Calculated properties

Formula	Symmetry	Functional	Result
CsSrMnI₆	P1	r²SCAN+U+rVV10	hole mass (at 14° from b) 11 m_e; hole mass (at 27° from a) 34 m_e
KAm₂NbO₆	C2/m	DFT (r2SCAN)	hole mass (along b) 4.6 m_e; hole mass (along a) 49 m_e
lithium imide (Li₂NH)	Pnma	DFT (r2SCAN)	hole mass (along b) 0.70 m_e; hole mass (along c) 5.4 m_e; hole mass (along a) 7.1 m_e
SrCuIrO₆	C2	DFT (r2SCAN)	hole mass (at 11° from a) 5.9 m_e; hole mass (at 11° from the normal to the ab plane) 10 m_e; hole mass (along b) 19 m_e
CsAgSnBr₆	P312	r²SCAN+rVV10	hole mass (in the ab plane) 7.5 m_e; hole mass (along c) 35 m_e
In₂ThSnTe₄	P2/m	r²SCAN+rVV10	hole mass (along b) 0.15 m_e; hole mass (at 13° from [101]) 0.23 m_e; hole mass (at 16° from [10−1]) 0.67 m_e
CdRuCl₆	C2/m	r²SCAN+rVV10	hole mass (at 17° from c) 5.2 m_e; hole mass (at 17° from the normal to the bc plane) 11 m_e; hole mass (along b) 23 m_e
SrFeIO6	P312	DFT (r2SCAN)	hole mass (in the ab plane) 11 m_e
Ba₃Y₂MoO₉	C2/c	DFT (r2SCAN)	hole mass (along b) 3.6 m_e; hole mass (normal to the bc plane) 4.6 m_e; hole mass (along c) 15 m_e
BaCa₂MgTe₄	Cmcm	r²SCAN+rVV10	hole mass (along c) 0.29 m_e; hole mass (along a) 1.4 m_e; hole mass (along b) 1.5 m_e
CaGa₄S₇	Pmn2₁	DFT (r2SCAN)	hole mass (along c) 0.69 m_e; hole mass (along a) 8.1 m_e; hole mass (along b) 25 m_e
Cs₂SrSnBr₆	P4/mmm	r²SCAN+rVV10	hole mass (in the ab plane) 0.12 m_e; hole mass (along c) 1.3 m_e
Bi₂MoO₆	Pbca	DFT (r2SCAN)	hole mass (along b) 2.3 m_e; hole mass (along a) 2.7 m_e; hole mass (along c) 3.1 m_e
LiTl2AsBr6	R-3	r²SCAN+rVV10	hole mass (in the ab plane) 1.9 m_e; hole mass (along c) 2.7 m_e
CsRb2GeF7	P4/mbm	DFT (r2SCAN)	hole mass (along c) 0.75 m_e
AgMg₂F₅	Cmcm	DFT (r2SCAN)	hole mass (along a) 1.8 m_e; hole mass (along c) 8.0 m_e
Mg₁₄NiCoO₁₆	P4/mmm	r²SCAN+U	hole mass (along c) 5.2 m_e
KSrCoBr5	C2/c	r²SCAN+U+rVV10	hole mass (at 2° from the normal to the bc plane) 2.7 m_e; hole mass (at 2° from c) 8.2 m_e; hole mass (along b) 13 m_e
AlRhO3	P63/mmc	DFT (r2SCAN)	hole mass (in the ab plane) 10 m_e; hole mass (along c) 5.5 m_e
YCuSc₄S₈	R3m	DFT (r2SCAN)	hole mass (in the ab plane) 2.4 m_e; hole mass (along c) 5.2 m_e
RbPrBeF₆	P2₁/m	DFT (r2SCAN)	hole mass (along b) 8.2 m_e; hole mass (at 17° from c) 15 m_e; hole mass (at 17° from the normal to the bc plane) 37 m_e
C₇H₁₀NO₆P	P1̄	r²SCAN+rVV10	hole mass (at 14° from a) 2.7 m_e; hole mass (at 17° from the normal to the ac plane) 10 m_e
KTl(SeH)₂	I4/m	DFT (r2SCAN)	hole mass (in the ab plane) 0.72 m_e; hole mass (along c) 1.3 m_e
K₃MnH₅	I4/mcm	DFT (r2SCAN)	hole mass (in the ab plane) 14 m_e; hole mass (along c) 19 m_e
C₁₇H₁₆O₄S₂	C2/c	r²SCAN+rVV10	hole mass (at 5° from a) 3.0 m_e; hole mass (along b) 5.5 m_e; hole mass (at 5° from the normal to the ab plane) 8.7 m_e
Ti₃GeO₈	C222	DFT (r2SCAN)	hole mass (along b) 3.2 m_e; hole mass (along c) 3.5 m_e; hole mass (along a) 3.6 m_e
SmMoO4F	P21/c	DFT (r2SCAN)	hole mass (at 21° from [101]) 2.7 m_e; hole mass (along b) 3.4 m_e; hole mass (at 6° from [10−1]) 30 m_e
CaTeF₆	C2/m	DFT (r2SCAN)	hole mass (along b) 1.9 m_e; hole mass (at 2° from c) 2.1 m_e; hole mass (at 2° from the normal to the bc plane) 2.3 m_e
Cs₂TlNiOF₅	I4mm	r²SCAN+U	hole mass (in the ab plane) 1.9 m_e
KCr₃Te₃	P6₃/m	DFT (r2SCAN)	hole mass (in the ab plane) 3.7 m_e; hole mass (along c) 1.1 m_e
Tl₂BiPuSe₄	P2/m	r²SCAN+rVV10	hole mass (at 12° from [10−1]) 14 m_e; hole mass (along b) 46 m_e
ordered Cs₀.₂₅K₀.₅Li₀.₂₅Cl	Cmcm	r²SCAN+rVV10	hole mass (along a) 2.2 m_e; hole mass (along b) 48 m_e